DFT results

[a collision-limit estimate on r2SCAN-D4//PBE0-D3(BJ) with Lindemann falloff] gas-phase reaction SiCl3CH3 → CH3 + SiCl3 (remark: not checked against measurements): log10 of the upper-bound first-order rate constant (s⁻¹) at 300 °C under 100 Pa of N2 = -14.3
[a collision-limit estimate on ωB97M-V//PBE0-D3(BJ) with Lindemann falloff] gas-phase reaction CH3C(O)CHCCH2 → CH3CO + CH2CCH (remark: not checked against measurements): log10 of the upper-bound first-order rate constant (s⁻¹) at 300 °C under 100 Pa of N2 = -9.6
[a collision-limit estimate on ωB97M(2)//PBE0-D3(BJ) with Lindemann falloff] gas-phase reaction CH3NCH2 → CH2NCH2 + H (remark: not checked against measurements): log10 of the upper-bound first-order rate constant (s⁻¹) at 300 °C under 100 Pa of N2 = -17.5
[a collision-limit estimate on ωB97M-V//PBE0-D3(BJ) with Lindemann falloff] gas-phase reaction WO2F → WOF + O (remark: not checked against measurements): log10 of the upper-bound first-order rate constant (s⁻¹) at 300 °C under 100 Pa of N2 = -46.8
[a collision-limit estimate on r2SCAN-D4//PBE0-D3(BJ) with Lindemann falloff] the gas-phase reaction Al(Me-amd)(CH3)2 → Al(CH3)2 + Me-amd, Me-amd: N,N'-dimethylacetamidinate (remark: not checked against measurements): log10 of the upper-bound first-order rate constant (s⁻¹) at 300 °C under 100 Pa of N2 = -23.4
[a collision-limit estimate on r2SCAN-D4//PBE0-D3(BJ) with Lindemann falloff] gas-phase reaction Al(C2H5)F2 → AlF2 + C2H5 (remark: not checked against measurements): log10 of the upper-bound first-order rate constant (s⁻¹) at 300 °C under 100 Pa of N2 = -8.4
[a collision-limit estimate on r2SCAN-D4//PBE0-D3(BJ) with Lindemann falloff] gas-phase reaction CH3C(CH3)C(CH3)CH3 → CH3C(CH3)CCH3 + CH3 (remark: not checked against measurements): log10 of the upper-bound first-order rate constant (s⁻¹) at 300 °C under 100 Pa of N2 = -13.8
[a collision-limit estimate on CCSD(T)//PBE0-D3(BJ) with Lindemann falloff] gas-phase reaction WO2F2 → WO2F + F (remark: not checked against measurements): log10 of the upper-bound first-order rate constant (s⁻¹) at 300 °C under 100 Pa of N2 = -35.6
[a collision-limit estimate on r2SCAN-D4//PBE0-D3(BJ) with Lindemann falloff] gas-phase reaction Pt(PF3)4 → Pt(PF3)3 + PF3 (remark: not checked against measurements): log10 of the upper-bound first-order rate constant (s⁻¹) at 300 °C under 100 Pa of N2 = 6.5
[a collision-limit estimate on r2SCAN-D4//PBE0-D3(BJ) with Lindemann falloff] gas-phase reaction Ru(acac)2(CO)2 → Ru(acac)2(CO) + CO, acac: acetylacetonate (remark: not checked against measurements): log10 of the upper-bound first-order rate constant (s⁻¹) at 300 °C under 100 Pa of N2 = 0.0
[a collision-limit estimate on ωB97M-V//PBE0-D3(BJ) with Lindemann falloff] gas-phase reaction Ru(cod)(CO)3 → Ru(CO)3 + cod, cod: 1,5-cyclooctadiene (remark: not checked against measurements): log10 of the upper-bound first-order rate constant (s⁻¹) at 300 °C under 100 Pa of N2 = -1.5
[a collision-limit estimate on PBE0-D3(BJ) with Lindemann falloff] gas-phase reaction Al(N(CH3)2)2Cl → Al(N(CH3)2)(CH3N)Cl + CH3 (remark: not checked against measurements): log10 of the upper-bound first-order rate constant (s⁻¹) at 300 °C under 100 Pa of N2 = -12.4
[a collision-limit estimate on ωB97M-V//PBE0-D3(BJ) with Lindemann falloff] gas-phase reaction ZrBr3 → ZrBr2 + Br (remark: not checked against measurements; a ground state's spin is unsure): log10 of the upper-bound first-order rate constant (s⁻¹) at 300 °C under 100 Pa of N2 = -25.3
[a collision-limit estimate on CCSD(T)//PBE0-D3(BJ) with Lindemann falloff] the gas-phase reaction SiI3N(C(CH3)(NCH3))(CH3) → SiI2N(C(CH3)(NCH3))(CH3) + I (remark: not checked against measurements): log10 of the upper-bound first-order rate constant (s⁻¹) at 300 °C under 100 Pa of N2 = -7.2
[a collision-limit estimate on CCSD(T)//PBE0-D3(BJ) with Lindemann falloff] gas-phase reaction Al(dmap)Cl2 → Al(CH3NCH2CH(CH3)O)Cl2 + CH3, dmap: 1-dimethylamino-2-propoxide (remark: not checked against measurements): log10 of the upper-bound first-order rate constant (s⁻¹) at 300 °C under 100 Pa of N2 = -10.8
[a collision-limit estimate on PBE0-D3(BJ) with Lindemann falloff] the gas-phase reaction Al(N(CH3)2)2Br → Al(N(CH3)2)2 + Br (remark: not checked against measurements): log10 of the upper-bound first-order rate constant (s⁻¹) at 300 °C under 100 Pa of N2 = -22.2
[a collision-limit estimate on ωB97M(2)//PBE0-D3(BJ) with Lindemann falloff] gas-phase reaction Al(N(CH3)2)2(EtCp) → Al(N(CH3)2)2 + EtCp (remark: not checked against measurements): log10 of the upper-bound first-order rate constant (s⁻¹) at 300 °C under 100 Pa of N2 = -8.2
[a collision-limit estimate on PBE0-D3(BJ) with Lindemann falloff] gas-phase reaction Mo(CH2CHCHCH2)3 → Mo(CH2CHCHCH2)2 + CH2CHCHCH2 (remark: not checked against measurements; a ground state's spin is unsure; the products need a change of spin): log10 of the upper-bound first-order rate constant (s⁻¹) at 300 °C under 100 Pa of N2 = 5.9
[a collision-limit estimate on CCSD(T)//PBE0-D3(BJ) with Lindemann falloff] gas-phase reaction Al(CH3)I2 → AlI2 + CH3 (remark: not checked against measurements): log10 of the upper-bound first-order rate constant (s⁻¹) at 300 °C under 100 Pa of N2 = -12.7
[a collision-limit estimate on PBE0-D3(BJ) with Lindemann falloff] gas-phase reaction Al(iPr-amd)Cl2 → Al(CH3CH(CH3)NC(CH3)NCHCH3)Cl2 + CH3, iPr-amd: N,N'-diisopropylacetamidinate (remark: not checked against measurements): log10 of the upper-bound first-order rate constant (s⁻¹) at 300 °C under 100 Pa of N2 = -8.8
[a collision-limit estimate on ωB97M(2)//PBE0-D3(BJ) with Lindemann falloff] gas-phase reaction SiH3Br → SiH2Br + H (remark: not checked against measurements): log10 of the upper-bound first-order rate constant (s⁻¹) at 300 °C under 100 Pa of N2 = -20.6
[a collision-limit estimate on CCSD(T)//PBE0-D3(BJ) with Lindemann falloff] the gas-phase reaction CH3C(CH3)NCCH → CH3C(CH2)NCCH + H (remark: not checked against measurements): log10 of the upper-bound first-order rate constant (s⁻¹) at 300 °C under 100 Pa of N2 = -16.7
[transition-state theory on CCSD(T)//PBE0-D3(BJ) with Lindemann falloff] gas-phase reaction Ru(dmpd)2 → Ru(CH3C(CH2)CHC(CH2)CH2) + Hdmpd, Hdmpd: 2,4-dimethyl-1,3-pentadiene, dmpd: 2,4-dimethylpentadienyl (remark: the same calculation in ωB97M-V missed its lab check on main-group rates; the saddle lies below the separated products): log10 of the upper-bound first-order rate constant (s⁻¹) at 300 °C under 100 Pa of N2 = -16.2
[a collision-limit estimate on CCSD(T)//PBE0-D3(BJ) with Lindemann falloff] the gas-phase reaction CF2O → CFO + F (remark: not checked against measurements): log10 of the upper-bound first-order rate constant (s⁻¹) at 300 °C under 100 Pa of N2 = -32.8